Calculated properties

* copper solute at the Σ5 (310)[001] coincidence-site-lattice symmetric tilt boundary in bcc tungsten, W substitutional site, 1.2 Å off the boundary plane, 1 solute/0.79 nm²: r2SCAN (remark: this method missed its lab check) segregation energy from a substitutional site in bulk W (negative if bound) -0.75 eV
* magnesium at the coincidence-lattice interface between the (001) faces of W and TiN, areal solute density 1/0.80 nm⁻², commensurate 8:9 surface cells, θ = 45°, ε(TiN) = -0.2%, -0.2%: r2SCAN (remark: not checked against measurements; an idealized interface, with no sites tried inside the TiN) segregation energy from a substitutional site in bulk W (negative if bound) (most stable site) -1.32 eV